compound  case  theory  remark  result
Hf(OMe)4 adsorbed on amorphous SiO2 with 2.1 OSiMe3 and 2.1 OH per nm²  molecular adsorption, coverage 0.69 nm⁻²  RPBE-D3//r²SCAN+rVV10  not checked against measurements; one small patch, and a learned potential made the glass; counts from the monomer, though the vapour can be largely dimers; the surface is metastable, as it has a lower form; at best metastable, as a reacted form is lower in r2SCAN+rVV10  E_ads (negative for stable adsorption) -1.01 eV
NH3 adsorbed on Br-terminated Si(100)-(2×1) with one Br per dimer atom  molecular adsorption, coverage 0.85 nm⁻²  RPA+rSE@PBEsol//r²SCAN+rVV10  not checked against measurements  E_ads (negative for stable adsorption) -0.20 eV
adsorption of Pd(acac)2 on hydroxylated α-Al2O3(0001) carrying 15.3 bridging OH per nm²  molecular adsorption, coverage 0.73 nm⁻²  rev-vdW-DF2//r²SCAN+rVV10  not checked against measurements  E_ads (negative for stable adsorption) -1.41 eV
BuPO3H2 adsorbed on hydroxylated monoclinic HfO2(-111), with 2.3 terminal OH and 2.3 bridging OH per nm²  coverage 0.76 per nm², intact  ωB97M-V//r²SCAN+rVV10  not checked against measurements; at best metastable, as a reacted form is lower in r2SCAN+rVV10  E_ads (negative for stable adsorption) -2.66 eV
Ru(cymene)(chd) adsorbed on Ru(0001) precovered with 3.8 NH per nm²  1.59 nm² cell, chd: 1,3-cyclohexadiene, cymene: p-cymene  optB88-vdW//rev-vdW-DF2  the same calculation in rev-vdW-DF2 missed its lab check on clean surfaces  adsorption energy (negative values indicate binding) -1.34 eV
HF adsorption on Si0.5Ge0.5(100), each dimer OH-terminated at Si and H-terminated at Ge, in an alternating (zigzag) arrangement along the row  molecular adsorption, coverage 0.82 nm⁻²  RPBE-D3//r²SCAN+rVV10  not checked against measurements; one random arrangement of the alloy  E_ads (negative for stable adsorption) -0.56 eV
MoO2F on Mo(110) with 10.7 preadsorbed O atoms per nm²  supercell area of 1.12 nm²  r²SCAN+rVV10//rev-vdW-DF2  the same calculation in rev-vdW-DF2 missed its lab check on clean surfaces; the layer rearranges into a higher form than its reference, and a lower one may exist; the layer has a lower arrangement that the search missed  adsorption energy (negative values indicate binding) -4.38 eV; coverage-induced change in adsorption energy from the clean surface (positive if weaker) 1.32 eV